Calculated properties

DD-r2SCAN run on monoclinic HfO2, C-H pair (C_O–H_i), O site with 4 Hf ligands, mean bond length 2.20 Å, net spin moment 1 μB when the charge is -2 and 0 μB when it is -3 (remark: one charge is never the lowest (negative U); the pair isn't bound at some charges; the host also self-traps holes; from an extrapolated curve; such barriers missed their lab check, and real ones can be far lower) finished: classical capture barrier from the configuration-coordinate curves (hole capture at charge -3) = 2.06 eV